Computed values

Sc4CP2 (Pbam), (010) surface, 10.3 Å film
functional: vdW-DF3-opt2
E_vac − EF: 3.21 eV

Ta2RuPt (C2/m)
functional: GGA-PBEsol
atomic volume: 15.8 A^3/atom

Nb3Mn8Si (P3m1), neutral Nb vacancy (next to 12 Mn and 4 Nb), 36-atom cell
functional: GGA-PBEsol
D(E) averaged from about 0.4 eV below to about 0.4 eV above EF: 1.196 states/eV per atom
net μ_spin per cell: 0.000 μB
maximum atom-resolved spin moment: 0.000 μB

MgCdSe2 (P-4m2), P substituting for Se, 1 in 16
functional: GGA-PBEsol
ΔE_sub: 2.55 eV

rutile SnO2 (P42/mnm), arsenic atom occupying an oxygen lattice site, on 1 of 16 sublattice sites
functional: GGA-PBEsol
maximum atom-resolved spin moment: 0.334 μB

HfFeIn5 (Pmmm), neutral Hf-on-Fe antisite, 28-atom cell, from the pure elements
functional: PET-OMat-S (machine-learned potential)
formation enthalpy: 0.65 eV

CoAl5 (11-20) surface (P-3m1), thickness t = 8.4 Å
functional: optB88-vdW
remark: doubtful: it includes the strain energy of another functional's geometry
γ_surf: 1.33 J/m2

VAl5, (10-10) film, about 13 Å thick ({11-20} on the underlying hexagonal axes), with Tl for the outermost Al
functional: GGA-PBEsol
E_vac − EF: 3.98 eV

SrP2 (P21/c), antimony atom occupying a phosphorus lattice site (site 2 of 3), on 1 of 24 sublattice sites
functional: r2SCAN+D3(BJ)
ΔE_sub: 0.69 eV

ordered In0.5Ga0.5LuO3 (C2/m)
functional: MACE-MPA-0 (machine-learned potential)
VRH shear modulus G: 69.73 GPa
modulus of elasticity (Hill average): 183.8 GPa
maximum zone-centre vibrational frequency of the computational cell: 614.7 cm-1
energy of mixing ΔE_mix (reference states: GaLuO3 and InLuO3, both in space group Cmcm): 9.971 meV per atom
Poisson's ratio (Voigt–Reuss–Hill average): 0.318
isotropic aggregate VP: 5.346 km s⁻¹

ScGeSe3 (Cmc21), nanosheet, 1L
functional: r²SCAN
D(E) averaged from about 0.2 eV below to about 0.2 eV above EF: 0.233 states/eV per atom

ordered Cd0.5Hg0.5S0.25Te0.75 (Pmm2), neutral interstitial copper atom, relative to the pure elements, supercell of 32 atoms
functional: PET-OMat-S+D3(BJ) (machine-learned potential)
formation enthalpy: 1.03 eV

Pb2SnSTe2 (11-20) surface (P3m1), thickness t = 11.0 Å
functional: r2SCAN+rVV10+SOC
VBM depth below vacuum: 4.63 eV

RuFe2Al3 (P4/mmm)
functional: PBEsol+SOC
D(E) averaged from about 0.4 eV below to about 0.4 eV above EF: 0.884 states/eV per atom
maximum atom-resolved spin moment: 1.507 μB
maximum on-site orbital magnetic moment (absolute value): 0.040 μB

Mg2Cd4Y3Ag3 (Imm2)
functional: HSE
calculated electronic band gap: 0.00 eV

LaFeO3 (R-3c), (11-20) surface, 10.9 Å film
functional: HSE
maximum atom-resolved spin moment: 4.085 μB

CoGaGe, (110) film, about 10 Å thick (on the ordered crystal's own axes), with Mn for the outermost Co
functional: DFT-LDA
calculated electronic band gap: 0.00 eV

Ca2Ir2In, (100) thin film, ca. 10 Å thick, in the ordered crystal's own setting, outermost Ca sites occupied by Ba
functional: HSE
E_vac − EF: 2.08 eV

FeCl3 (P1), zinc atom occupying an iron lattice site (site 1 of 2), on 1 of 8 sublattice sites
functional: vdW-DF-C09
remark: doubtful: it includes the strain energy of another functional's geometry
ΔE_sub: 0.27 eV

Hf3TaN4 (Pmm2), neutral Ta vacancy, 32-atom cell, from the pure elements
functional: PET-MAD-S 1.6 (machine-learned potential)
formation enthalpy: 2.38 eV

CsCrSe2 (R-3m), (11-20) surface, 9.6 Å film
functional: HISS
VBM depth below vacuum: 3.89 eV

Fe2PtNi (I4/mmm)
functional: GGA-PBEsol
D(E) averaged from about 0.4 eV below to about 0.4 eV above EF: 0.807 states/eV per atom
spin polarization near EF: -21.49 %
maximum atom-resolved spin moment: 2.729 μB

SrRh4Si3 (P4/mmm)
functional: MVS
D(E) averaged from about 0.4 eV below to about 0.4 eV above EF: 0.348 states/eV per atom

FrRhF6 (R-3), (11-20) surface, 4.0 Å film
functional: GGA-PBEsol
magnetization M: 0.25 μB per atom